DFT results

formula	space group	theory	enthalpy of formation [eV/atom]
Ge4Sn3C	Pm	GGA-PBEsol	0.3
SnAg2GeTe4	Fmm2	PET-OMat-S (machine-learned potential)	-0.1